Calculated properties

Within r²SCAN, SrBa2As2 [P-3m1] is found to have a me* of 0.42 m₀.